Computed values

Within DFT-r2SCAN, Na3PaF8 (I4/mmm) is found to have a protactinium electric field gradient (V$_{zz}$) of 0.012 ×10²¹ V/m², an EFG asymmetry (Pa) of 0.00, a fluorine electric field gradient (V$_{zz}$) of 4.50 ×10²¹ V/m² and an EFG asymmetry (F) of 0.00.
Within DFT-r2SCAN, Pd4GaBi (Pmna) is found to have a density of states at the Fermi level of 0.38 per eV per atom.
Within r2SCAN+rVV10, C$_{4}$H$_{3}$NO$_{4}$S$_{4}$ (P2$_{1}$/c, monoclinic) is found to have a density-of-states mass of conduction electrons of 8.2 m0, an electron effective density of states (Nc) at 300 K of 5.9e+20 cm^-3, an energy offset of the second conduction band from the first of 0.00 eV, a hole effective mass m$_{h}$* of 3.1 m0, a hole DOS mass m$_{dh}$ of 4.7 m0 and an effective density of states in the valence band at 300 K of 2.5e+20 cm^-3.
C$_{16}$H$_{14}$O$_{4}$S (P$\bar{1}$, triclinic) was studied in r2SCAN+rVV10, where its splitting of the top two valence bands equals 0.03 eV.
Ge1 Hg1 K2 Te4 (I$\bar{4}$2m, tetragonal) was studied in r2SCAN+rVV10, where its density-of-states mass of conduction electrons equals 0.27 m0, its electron effective density of states (Nc) at 300 K equals 3.5e+18 cm^-3, its energy offset of the second conduction band from the first equals 2.52 eV, its hole effective mass m$_{h}$* equals 0.79 m0, its hole DOS mass m$_{dh}$ equals 2.3 m0 and its effective density of states in the valence band at 300 K equals 8.6e+19 cm^-3.
phase Pi (Al$_{3}$Si$_{2}$O$_{7}$(OH)$_{3}$) was studied in DFT-r2SCAN, where its m$_{e}$* at 9° from c equals 0.42 m0, its effective electron mass at 18° to the [110] direction equals 0.43 m0 and its effective electron mass at 25° to the [1$\bar{1}$0] direction equals 0.45 m0.
Within r2SCAN+rVV10, C$_{10}$H$_{14}$Cl$_{2}$N$_{10}$O (P2/c, monoclinic) is found to have a minimum hydrogen–oxygen bond distance d$_{min}$ of 0.99 angstrom, a minimum hydrogen–nitrogen bond distance d$_{min}$ of 1.02 angstrom, a minimum carbon–hydrogen bond distance d$_{min}$ of 1.08 angstrom, a minimum carbon–nitrogen bond distance d$_{min}$ of 1.30 angstrom and a minimum hydrogen–chlorine bond distance d$_{min}$ of 2.09 angstrom.
Co9 Nb2 W1 (P4/mmm, tetragonal) was studied in DFT-r2SCAN, where its niobium electric field gradient (V$_{zz}$) equals 0.23 ×10²¹ V/m², its EFG asymmetry (Nb) equals 0.00, its absolute value of eQV_zz/h at the niobium nucleus equals 1.81 MHz, its highest nuclear quadrupole resonance frequency of niobium equals 0.302 MHz, its tungsten electric field gradient (V$_{zz}$) equals -1.65 ×10²¹ V/m² and its EFG asymmetry (W) equals 0.00.
Cr1 Ga3 Mg2 S8 (R$\bar{3}$m, rhombohedral) was studied in DFT-r2SCAN, where its linear pressure coefficient of E$_{g}$ equals -5.3 meV/GPa, its theoretical band gap volume deformation potential equals 0.45 eV, its theoretical volume deformation potential of the minimum direct band gap equals 0.55 eV, its d ln M/d ln V equals 0.32 and its inverse volume compressibility equals 83.6 GPa.
Within DFT-r2SCAN, Ti7Ni6 (R-3m) is found to have a μ_0M_s of 0.20 T and a spin polarization of the density of states at the Fermi level of 18 %.
Zr$_{2}$AlC MAX phase was studied in DFT-r2SCAN, where its optical absorption per unit volume of a small spherical particle in water between 400 and 700 nm equals 14 μm²/μm³ and its optical absorption per unit volume of a small spherical particle in water between 700 and 1350 nm equals 6.5 μm²/μm³.
Within DFT-r2SCAN, Ir4 La6 Pd1 (I$\bar{4}$2m, tetragonal) is found to have a ρλ figure of merit along the worst transport axis of 27.3 ×10⁻¹⁶ Ω m².
Hf2 N6 Ti1 Zr3 (C2/m, monoclinic) was studied in DFT-r2SCAN, where its elastic constant C$_{46}$ equals 41.1 GPa.
Mg1 Rh3 Sn2 (Cmmm, orthorhombic) was studied in DFT-r2SCAN, where its atomic volume equals 16.1 Å^3/atom.
Cu2 Ga1 Zn1 (Pmmn, orthorhombic) was studied in DFT-r2SCAN, where its bare plasma frequency ω$_{pl}$ equals 7.73 eV, its Fermi velocity v$_{F}$ (rms) equals 11.6 ×10⁵ m/s, its ρ·λ equals 9.87 ×10⁻¹⁶ Ω m², its lowest free-carrier plasma energy equals 7.27 eV, its maximum plasma energy ħω_p equals 8.36 eV and its electrical resistivity times electron mean free path (ρ·λ) for transport along the best axis equals 8.73 ×10⁻¹⁶ Ω m².
Within DFT-r2SCAN, Ga2 Pt2 Sr1 Y1 (P$\bar{3}$m1, trigonal) is found to have a Ga 4p electron count per atom (filled states) of 2.4 and a gallium 4p band centre (filled states only, Fermi level at zero) of -2.64 eV.
Cs2 I6 Pd1 (I4/mmm, tetragonal) was studied in r2SCAN+rVV10 shifted to the HSE06 gap, where its direct absorption onset at α = 10 μm⁻¹ equals 1.53 eV and its limiting efficiency of a 0.5-micrometre-thick solar cell based on the direct absorption spectrum equals 21.2 %.
Within DFT-r2SCAN, As2 Ba1 Ir1 Rh1 (I$\bar{4}$m2, tetragonal) is found to have an elastic constant C$_{11}$ of 183 GPa, an elastic constant C$_{12}$ of 76.7 GPa, an elastic constant C$_{13}$ of 56.2 GPa, an elastic constant C$_{33}$ of 109 GPa, an elastic constant C$_{44}$ of 33.9 GPa and an elastic constant C$_{66}$ of 83.6 GPa.
Pd3 Pt2 Zn2 (C2/m, monoclinic) was studied in DFT-r2SCAN, where its density of states at the Fermi level equals 0.54 per eV per atom.
Mo1 Ta1 (P4/nmm, tetragonal) was studied in DFT-r2SCAN (remark: metallic, and in good metals electrons carry most of the heat), where its Pugh's ductility index (B/G) equals 2.84, its longitudinal sound velocity v$_{L}$ equals 5.04 km s⁻¹, its transverse wave speed c$_{T}$ equals 2.47 km s⁻¹, its mean sound velocity v$_{m}$ equals 2.77 km s⁻¹, its Debye temp. equals 323 K and its κ$_{min}$ equals 0.85 W m-1 K-1.
Within DFT-r2SCAN, Mn1 Ni4 Y1 (Cmmm, orthorhombic) is found to have an elastic constant C$_{44}$ of 55.0 GPa, an elastic constant C$_{55}$ of 88.9 GPa and an elastic constant C$_{66}$ of 58.1 GPa.
Within DFT-r2SCAN, Ca2 Pd1 Pt1 (Fm$\bar{3}$m, cubic) is found to have a minimum calcium–palladium bond distance d$_{min}$ of 3.01 angstrom and a minimum calcium–platinum bond distance d$_{min}$ of 3.01 angstrom.
Within DFT-HSE06, Bi1 Nd1 S4 Tl2 (P2/m, monoclinic) (remark: 4f levels left out) is found to have a theoretical bandgap energy of 1.36 eV.
Within DFT-HSE06, Ag1 F6 Rb1 Rh1 (P312, trigonal) is found to have a theoretical E$_{g}$^dir of 1.51 eV.